{"formula": "cubic titanium mononitride", "sg": "Fm3̄m, No. 225", "case": "stretched along [221], otherwise unconstrained", "xc": "r2SCAN", "remark": "this method missed its lab check; in r2SCAN an instability sets in before the peak", "tensile σ_ideal (first true-stress peak) [GPa]": 60.0, "σ_ideal/E": 0.128}
{"formula": "cubic tantalum metal", "sg": "Im3̄m, No. 229", "case": "substitutional bromine", "xc": "RPBE + defect scattering theory", "residual resistivity per atomic percent in the dilute limit [μΩ cm per at.%]": 7.53}
{"formula": "thermal ALD of Rh on Rh(111) using Rh(C₂H₄)₂(acac) and Zn(C₂H₅)₂", "case": "doses: 10 Pa for 2 s then 100 Pa for 10 s, with 5 s purges, acac: acetylacetonate", "xc": "a mean-field microkinetic model on r2SCAN+rVV10//rev-vdW-DF2 (worse than guessing on published processes)", "remark": "this model missed its lab check; the model has no sink for the precursor's carbon, so any that stays limits growth; saturation is unsure, as dense layers rebuild the surface; the slab's lower magnetic state isn't used; no growth of Rh, with solid C favoured; that may be false, as this functional puts deposition too far uphill; not yet steady", "net growth per cycle of rhodium at a deposition temperature of 100 °C [atoms/nm²]": 0.00}
{"formula": "α-AlF3(01-12) at its fivefold site", "case": "reaction Al(Me2amd)2* + F* → Al vacancy + AlF(Me2amd)2(g) (Me2amd = N,N'-dimethylacetamidinate) at a top Al atom (originally bonded to 5 F), 1.92 nm² cell", "xc": "r2SCAN+rVV10", "remark": "not checked against measurements; a state may be metastable", "desorption energy (E_des) of the etch product [eV]": 4.90}
{"formula": "hydrogenated amorphous silicon nitride (SiN:H) with 20% H (modelled as Si44N62H26)", "case": "reaction Si-H + H2O → Si-OH + H2 of one molecule with one Si-H bond, at one 1.48 Å bond picked for a low transition state, with the attacked Si bonded to 1 H and 3 N, and the leaving H to 1 Si, at the transition state", "xc": "r2SCAN+rVV10", "remark": "the glass is a bond-switching model; other bonds change too", "imaginary-mode wavenumber with the rest of the host held rigid [1/cm]": 696, "d(Si–H) between the attacked and leaving atoms [Å]": 1.69, "internuclear distance r between the attacked silicon and the oxygen of the attacking molecule [Å]": 2.42, "separation between the incoming molecule's O and the transferred H [Å]": 1.40, "distance of the transferred hydrogen atom from the leaving hydrogen atom [Å]": 0.90}
{"formula": "gaseous Mo(NH2)3⁻", "case": "triplet, anion of: triamidomolybdenum", "xc": "r2SCAN-D4//ωB97X-D3(BJ)", "remark": "the singlet is spin-contaminated, so the true gap is probably about twice this", "E(singlet) − E(triplet) [eV]": 0.47}
{"formula": "wurtzite-phase AlN (0001) layer between two grounded Nb-terminated NbN (111) contacts", "case": "8-cation-layer monodomain film, abrupt interfaces, NaCl-type NbN strained to match", "xc": "r2SCAN+rVV10", "remark": "not checked against measurements", "average out-of-plane polar displacement of cations relative to anions in the bulk [Å]": 0.59}
{"formula": "a shorted capacitor of wurtzite AlN (0001) between SrO-ended SrMoO3(001) electrodes", "case": "8 cation planes thick, cubic perovskite SrMoO3 strained to fit the film, single domain", "xc": "TASK on r2SCAN+rVV10 geometries", "remark": "not checked against measurements; an electrode reconstructed; an interface reacted; sensitive to spin", "internal electric field along the film normal (positive along the polarization) [MV/cm]": -22.8}
{"formula": "reaction CH₃C(CH)C(CH₂)CH₃* + O* → CH₃C(C)C(CH₂)CH₃* + OH* on the Ru(0001) surface", "xc": "r2SCAN+rVV10//rev-vdW-DF2", "remark": "not checked against measurements", "ΔE_r (each adsorbed species calculated separately) [eV]": 0.44}
{"formula": "the reaction AlH2(EtCp)* → AlH2* + (EtCp)* on Al/Ni-terminated NiAl(110)", "xc": "rev-vdW-DF2", "remark": "the saddle has no imaginary mode on a rigid slab; the barrier may be far too high, as the path may not begin at the reactant's lowest pose; DFT didn't follow the whole path; the saddle is mainly another motion than the bond's breaking", "Al-C bond length in the transition state (breaking bond) [Å]": 2.90, "Q_ads^TS (Bader, net) [e]": -0.21, "zero-point vibrational energy correction to the forward reaction barrier [eV]": -0.04}
{"formula": "cleavage of the N,N'-dimethylacetamidinate ligand from AlH₂(Me-amd) adsorbed on Ir(111) (both fragments remaining adsorbed)", "case": "Me-amd: N,N'-dimethylacetamidinate", "xc": "r2SCAN+rVV10//rev-vdW-DF2", "remark": "the same calculation in rev-vdW-DF2 missed its lab check", "transition-state energy relative to the gas-phase reactant [eV]": -4.13}
{"formula": "amorphous InGaZnO4 (cooled at 270 K/ps)", "case": "O atom (bonded to 1 In, 1 Ga and 1 Zn; 2.85 Å from the defect) at an O vacancy holding one H (charge +1; as H on metal; the missing O was bonded to 1 In, 1 Ga and 2 Zn; nearest metals Ga at 1.9 Å, Zn at 2.4 Å, Zn at 2.5 Å, In at 2.8 Å and Ga at 3.3 Å)", "xc": "r2SCAN", "remark": "not checked against measurements; a learned potential made the glass; without the cell's charged background, about 0.2 eV higher per unit of positive charge; with the core hole its sign may differ", "initial-state O 1s core-level shift (CLS) from the mean O binding energy in the defect-free film [eV]": 0.06, "initial-state O 1s core-level shift (CLS) from the same atom's binding energy in the pristine structure [eV]": 0.01}
{"formula": "the aqueous cleavage of the Si-N bond of SiF3-NHSiH3 (a cluster model of silicon nitride) by HF", "case": "3 further explicit waters, etchant at 1 mol/L, associative path", "xc": "ωB97M-V/SMD//B3LYP-D4", "remark": "this method missed its lab check", "electronic complexation energy (reactant complex minus separated reactants) [kJ mol⁻¹]": -21.6, "electronic energy of TS1 (Si–F bond formation and 2 H transfers) relative to the separated reactants [kJ mol⁻¹]": -17.5, "first-intermediate (adduct) electronic energy relative to the free reactants [kJ mol⁻¹]": -64.7, "TS2 electronic energy (2 × H transfer, vs. free reactants) [kJ mol⁻¹]": -51.1, "ΔE_elec of INT2 (adduct) vs. separated reactants [kJ mol⁻¹]": -81.2, "TS3 electronic energy referenced to the free reactants (Si-O bond-forming step) [kJ mol⁻¹]": -72.8}
{"formula": "monoclinic (P21/c) Hf0.5Zr0.5O2 with Ge on 25% of the cation sites", "case": "stress-free, one quasi-random Hf12Zr12Ge8O64 cell", "xc": "PBEsol", "remark": "the monoclinic phase is strongly distorted", "orientationally averaged static dielectric constant, clamped cell": 21.5, "smallest principal component of the clamped static dielectric tensor": 16.6, "median principal value of the static relative permittivity tensor, constant strain": 20.8, "highest principal static k value at fixed strain": 27.0}
{"formula": "tetragonal titanium trialuminide", "sg": "I4/mmm, No. 139", "case": "interstitial fluorine, most stable position, F coordination: 2 Al + 1 Ti", "xc": "r2SCAN", "remark": "rough, from a coarse k-mesh", "defect relaxation volume [Å^3]": 11.8}
{"formula": "amorphous SiO2 with 4.1 OH per nm²", "case": "reaction O-H* + Mo(C6H6)2 → O-Mo(C6H6)(C6H6·H)* at a full inhibitor layer of bis(dimethylamino)dimethylsilane (bound by SiMe2(NMe2)2 + H* → SiC4H12N* + C2H7N; 2.1 per nm²), 1.45 nm² cell, gas at 10 Pa", "xc": "transition-state theory on rev-vdW-DF2//r2SCAN+rVV10", "remark": "not checked against measurements; one patch of a glass that a learned potential made; the slab has a lower form; with estimated vibrations", "log10 of the forward rate constant from the adsorbed state (s⁻¹) at 250 °C": -11.2}
{"formula": "the gas-phase dissociation SiMe2(SMe) → SiMe2 + SMe", "xc": "PBE0-D3(BJ)//ωB97X-D3(BJ)", "remark": "not checked against measurements", "bond strength (BDE, 0 K) [eV]": 2.87}
{"formula": "gas-phase dissociative electron attachment e⁻ + nBuOH → CH2CH2OH⁻ + C2H5", "case": "parent molecule: 1-butanol", "xc": "ωB97M-V//ωB97X-D3(BJ)", "remark": "not checked against measurements", "thermochemical onset at 0 K [eV]": 3.09}
{"formula": "tetragonal NbSiAs", "sg": "P4/nmm, No. 129", "case": "r²SCAN geometry", "xc": "PBEsol + Boltzmann transport with a constant mean free path", "remark": "not checked against measurements", "three-axis average of the transverse orbital MR at a field-mean free path product of 100 T nm [%]": 6.0, "three-axis average of the transverse orbital MR at a field-mean free path product of 1000 T nm [%]": 160, "longitudinal orbital MR (three-axis average, field × mean free path = 100 T nm) [%]": 2.3, "longitudinal orbital MR (three-axis average, field × mean free path = 1000 T nm) [%]": 24}
{"formula": "bare W(110)", "case": "surface W atom (bonded to 10 W, and to Cl and Mo of the adsorbate; level with the adsorbate-free surface's top heavy atom; one of 2 alike) beside intact adsorbed MoCl5, coverage 0.88 per nm²", "xc": "RPBE ΔSCF on r2SCAN+rVV10 geometries", "remark": "its lab check passed, but had no case like this; may be in another magnetic state; at best metastable, as a reacted form is lower", "E_B(W 4f7/2) (E_F = 0, calibrated to one experimental line) [eV]": 31.12, "binding energy offset of the tungsten 4f7/2 photoemission peak from the substrate's own peak [eV]": -0.27}
{"formula": "C₂H₄(ads) → CH₂CH(ads) + H(ads) on Si-terminated RhSi(011) (MnP type, axes b < a < c)", "xc": "rev-vdW-DF2", "remark": "not checked against measurements", "ΔE_r (each adsorbed species calculated separately) [eV]": 0.37}
{"formula": "gas-phase reaction GeCl4(C2H4) → GeCl4 + C2H4", "xc": "ωB97M(2)//PBE0-D3(BJ)", "remark": "not checked against measurements; a ligand is only loosely held", "bond dissociation enthalpy (BDE) at 298 K [kJ mol⁻¹]": 4.2}
{"formula": "amorphous ternary oxide containing indium and gallium in a mole ratio of 2 to 1", "case": "O atom (bonded to 3 In; 2.82 Å from the defect) at interstitial H (charge -1; as a hydroxyl; nearest metals Ga at 2.4 Å, In at 2.7 Å, In at 2.8 Å, In at 2.8 Å and In at 3.2 Å)", "xc": "LAK on r2SCAN geometries", "remark": "such values missed their lab check; a learned potential made the glass; it may ionize in a larger cell; metals trap two of the electrons, and in HSE06 such forms are almost never as stable as charge +1", "NQCC C_Q for ¹⁷O [MHz]": 3.06}
{"formula": "a-Al₂O₃ with an OH site density of 7.2 sites/nm²", "case": "reaction O-[C4H12NSi]* + MoF6 → O-MoF5* + [C4H12NSi]F at a full inhibitor layer of bis(dimethylamino)dimethylsilane (bound by SiMe2(NMe2)2 + H* → SiC4H12N* + C2H7N; 1.8 per nm²), less one molecule per cell,, in-plane cell area 1.11 nm², pressure of the gas 10 Pa", "xc": "transition-state theory on r2SCAN+rVV10", "remark": "not checked against measurements; from a constrained structure, not a true saddle; one patch of a glass that a learned potential made; the slab has a lower form; with estimated vibrations", "log10 of the prefactor of the reaction from the adsorbed state in s⁻¹ at 400 °C": 13.2, "log10 of the forward rate constant from the adsorbed state (s⁻¹) at 400 °C": 5.5}
{"formula": "a-In–Ga–Zn–O with cation ratio In:Ga:Zn = 2:1:1", "case": "O atom (bonded to 2 In and 2 Zn at 1.93 to 2.33 Å), defect-free quenched configuration #1", "xc": "HSE06 on r2SCAN geometries", "remark": "such values missed their lab check; a learned potential made the glass; the sign means little, as η is near 1", "NQCC C_Q for ¹⁷O [MHz]": 2.37}
{"formula": "zincblende AlN with 25% Er cation substitution", "case": "no applied stress, one SQS realization with cell contents Al₃₆Er₁₂N₄₈", "xc": "r2SCAN", "remark": "not checked against measurements", "unit-cell edge length a [Å]": 4.576}
{"formula": "Al silicate Al-O scission by HF₂⁻ (Al(OH)₂(H₂O)-OSi(OH)₃ cluster, aqueous phase)", "case": "with 3 extra explicit water molecules and 1 M etchant, route where the new group first attaches to the metal", "xc": "DLPNO-CCSD(T)/CBS//B3LYP-D4 plus ωB97M-V/SMD solvation", "remark": "this method missed its lab check; includes the metal's uptake of water; the metal may hold too few waters; forms with a further bridge, which can be much lower, were left out", "free energy of intermediate 3 with respect to the isolated reactants at 25 °C (bond not yet cleaved, metal bearing a new group other than water) [kJ mol⁻¹]": -43.4, "G_rel of the product complex (25 °C, reference: infinitely separated reactants) [kJ mol⁻¹]": -68.2}
{"formula": "oxidation of the Si-Si bond in the silicon cluster model Si(SiH₃)₂(OH)-SiH₃ by H₂O₂ in aqueous solution", "case": "with 6 extra water molecules treated explicitly, 1 mol L⁻¹ etchant, oxidation via a multistep mechanism", "xc": "B3LYP-D4/C-PCM", "remark": "this method missed its lab check", "Gibbs free energy at 25 °C of the upper point relative to the lower point (points taken from the ωB97M-V barrier) [kJ mol⁻¹]": 84.7}
{"formula": "the gas-phase dissociation CrMe → Cr + CH3", "xc": "PBE0-D3(BJ)//ωB97X-D3(BJ)", "remark": "not checked against measurements", "bond strength (BDE, 0 K) [eV]": 1.87}
{"formula": "amorphous In-Ga-Zn oxide (In:Ga:Zn = 4:1:1)", "case": "O atom (bonded to 3 In and 1 Zn at 2.00 to 2.41 Å), defect-free, quenched sample 3", "xc": "r2SCAN", "remark": "such values missed their lab check; a learned potential made the glass", "NQCC C_Q for ¹⁷O [MHz]": -0.93, "electric-field-gradient (EFG) asymmetry η": 0.73}
{"formula": "second intermediate in the aqueous cleavage of the Si-Si bond of Si(SiH3)2(OH)-SiH3 (a cluster model of silicon) by HF", "case": "1 further explicit water, etchant at 1 mol/L, associative path; at this point: with the bond broken and a new group on the center", "xc": "B3LYP-D4/C-PCM", "internuclear distance of the scissile Si–Si bond to the leaving group [Å]": 4.060, "Si–F bond distance (new bond) [Å]": 1.646, "∠(new bond, bond to LG) [degrees]": 174}
{"formula": "gas-phase dissociation SbH2Me⁺ → SbH2⁺ + CH3", "xc": "ωB97M-V//ωB97X-D3(BJ)", "remark": "not checked against measurements", "fragmentation energy at 0 K [eV]": 2.34}